{"compound": "wurtzite BN", "system": "+3.38% shear strain between [1-100] and [11-20]", "method": "non-SCC DFTB (tight binding)", "energy relative to the unstrained cell [meV/atom]": 7.031, "shear stress [GPa]": 10.45}
{"compound": "Al5As3Sb2", "space_group": "R3m", "method": "PET-OMAD-S (machine-learned potential)", "shear modulus (Hill average) [GPa]": 32.04, "Young's modulus (Hill average) [GPa]": 81.34, "elastic constant C11 [GPa]": 104.5, "elastic constant C12 [GPa]": 36.05, "elastic constant C13 [GPa]": 32.83, "elastic constant C33 [GPa]": 116.7}
{"compound": "Ag4CaP2", "space_group": "Cmmm", "system": "+1.6% biaxial strain in the (001) plane", "method": "PET-MAD-S 1.6 (machine-learned potential)", "energy relative to the unstrained cell [meV/atom]": 3.217, "mean in-plane stress, positive in tension [GPa]": 1.700}
{"compound": "CuCo3Ta2", "space_group": "R-3m", "method": "HSE06", "density of states within about 0.2 eV of the Fermi level [states/eV per atom]": 0.340}